{"compound": "amorphous InGaZnO4 of low density (4.75 g/cm³)", "system": "H atom (neighbours Ga at 1.60 Å (which has 3 O), Zn at 2.05 Å (4 O); nearest O at 2.78 and 2.83 Å) at interstitial H (charge -1; as H on metal; nearest metals Ga at 1.6 Å, Zn at 2.1 Å, Ga at 3.2 Å, Zn at 3.4 Å and In at 3.7 Å)", "method": "r2SCAN", "remark": "such values missed their lab check, which had only other elements; a learned potential made the glass; usually not the lowest form at this charge", "²H quadrupole coupling C_Q (eQV_zz/h) [MHz]": 0.065, "asymmetry parameter of the nuclear quadrupole interaction": 0.22}
{"compound": "amorphous oxide of In and Zn in the atomic ratio 2:1", "system": "H atom (neighbours Zn at 1.76 Å (which has 3 O), In at 1.84 Å (5 O); nearest O at 2.59 and 2.60 Å) at an O vacancy holding one H (charge +1; as H on metal; the missing O was bonded to 3 In and 1 Zn; nearest metals Zn at 2.2 Å, In at 2.2 Å, In at 2.3 Å, In at 2.3 Å and Zn at 3.4 Å)", "method": "LAK on r2SCAN geometries", "remark": "such values missed their lab check, which had only other elements; a learned potential made the glass", "²H quadrupole coupling C_Q (eQV_zz/h) [MHz]": 0.065, "asymmetry parameter of the nuclear quadrupole interaction": 0.23}